Simulation summary

AgAlS0.75Se1.25 (I-42d), random alloy | DFT-r2SCAN | mixing energy 5.2 meV/atom | interaction parameter 0.044 eV per shared site | density 4.60 g/cm³ | volume above Vegard's law -0.2 %